Calculations on the surface reaction HI* + Cl* → HCl* + I* on the Ru(0001) surface with harmonic transition-state theory on r2SCAN+rVV10//rev-vdW-DF2 (remark: the same calculation in rev-vdW-DF2 missed its lab check on barriers; a lower minimum lies just before the saddle) yield a log10 of the forward rate constant in s⁻¹ (200 °C, per site at unit coverages) of 12.9, a log10 of the forward rate constant in s⁻¹ (300 °C, per site at unit coverages) of 12.8 and a log10 of the forward rate constant in s⁻¹ (400 °C, per site at unit coverages) of 12.7.
Calculations on In–O bond cleavage in In(OH)₂(H₂O)-OIn(OH)₂(H₂O) (a cluster model of In₂O₃) by NH₃ in aqueous solution (3 extra explicit H2O, [etchant] = 1 M, incoming ligand coordinates to the metal first) with PBE0-D3(BJ)/SMD//B3LYP-D4 (remark: this method missed its lab check; includes the metal's uptake of water; the metal may hold too few waters; forms with a further bridge, which can be much lower, were left out) yield a Gibbs energy of the reactant complex relative to the separated reactants (25 °C) of -33.5 kJ/mol, a Gibbs energy of the first transition state relative to the separated reactants (In-N forms, 25 °C) of -5.4 kJ/mol, a Gibbs energy of the intermediate relative to the separated reactants (with the bond whole and a new group other than water on the metal, 25 °C) of -53.3 kJ/mol, a Gibbs energy of the second transition state relative to the separated reactants (In-O breaks, 25 °C) of -16.7 kJ/mol and a Gibbs energy of the product complex relative to the separated reactants (25 °C) of -29.3 kJ/mol.